{"compound": "K2MnF4", "space_group": "I4/mmm", "system": "(001) surface, 19.7 Å film", "method": "DFT-LDA", "net magnetization [μ_B/atom]": 0.71}
{"compound": "inverse Heusler Mn2CoAl(110)", "space_group": "F-43m", "system": "slab thickness = 8.0 Å", "method": "SCAN", "net magnetization [μ_B/atom]": 1.99}
{"compound": "FeB-type manganese monoboride", "space_group": "Pnma", "method": "r2SCAN meta-GGA", "net magnetization [μ_B/atom]": 1.04, "measured": "saturation moment per atom 0.96 μB"}
{"compound": "CoNiBr4", "space_group": "P2/m", "method": "RPBE", "net magnetization [μ_B/atom]": 0.83}